First-principles data

* ScRhIrSi₂ [I4̄m2, no. 119], neutral rhodium vacancy defect (Vac(Rh)), Rh-rich: r²SCAN unrelaxed formation energy 2.94 eV, change of net moment 0.0 μB
* RhSbS [P213], neutral S vacancy, S-rich: r²SCAN unrelaxed formation energy 3.58 eV, change of net moment 0.0 μB
* LaAlSi2 [P-3m1], neutral La vacancy, La-rich: r²SCAN unrelaxed formation energy 4.07 eV
* Mg₂Ir₃Sb [P3̄m1, no. 164], neutral magnesium vacancy defect (Vac(Mg)), Mg-rich: r²SCAN unrelaxed formation energy 2.03 eV, change of net moment 0.0 μB